Calculated properties

HSE06 on r2SCAN geometries run on In-Ga-O in the amorphous phase (In:Ga at. ratio 1:5), Ga atom (neighbours O at 1.82, 1.89 and 1.91 Å; nearest metal Ga at 2.89 Å; 1.87 Å from the defect) with the most spin in its sphere at an O vacancy (charge +1; the missing O was bonded to 4 Ga; nearest metals Ga at 1.9 Å, Ga at 2.1 Å, Ga at 2.4 Å, Ga at 2.4 Å and Ga at 3.2 Å) (remark: not checked against measurements; a learned potential made the glass; this method's Ga and In couplings were 30 to 70% too small in two measured radicals; the isotropic part lacks core polarization; this form is never the stable one in HSE06) finished: Ga-69 isotropic HFCC = 2535 MHz, ⁶⁹Ga principal HFCC (smallest in magnitude) = 2460 MHz, ⁶⁹Ga hyperfine principal value (intermediate in magnitude) = 2463 MHz, ⁶⁹Ga HFC tensor principal value of greatest magnitude = 2682 MHz
HSE06 on r2SCAN geometries run on amorphous InGaZnO4 (a-InGaZnO4), Ga atom (neighbours O at 1.79, 1.85 and 1.90 Å; nearest metal Ga at 3.00 Å; 1.89 Å from the defect) with the most spin in its sphere at an O vacancy (charge +1; the missing O was bonded to 1 In, 1 Ga and 2 Zn; nearest metals Ga at 1.9 Å, Zn at 2.2 Å, Zn at 2.3 Å, In at 2.4 Å and Zn at 3.3 Å) (remark: not checked against measurements; a learned potential made the glass; it may ionize in a larger cell; this method's Ga and In couplings were 30 to 70% too small in two measured radicals; the isotropic part lacks core polarization; this form is never the stable one in HSE06) finished: Ga-69 isotropic HFCC = 1665 MHz, ⁶⁹Ga principal HFCC (smallest in magnitude) = 1596 MHz, ⁶⁹Ga hyperfine principal value (intermediate in magnitude) = 1599 MHz, ⁶⁹Ga HFC tensor principal value of greatest magnitude = 1801 MHz